Simulation summary

Ni2PTe2 (space group P6_3/mmc, hexagonal), iron substitutional on nickel, 1 of 12 replaced
functional: HSE06+D3(BJ)
N(E) within ~0.4 eV of EF: 0.397 states/eV per atom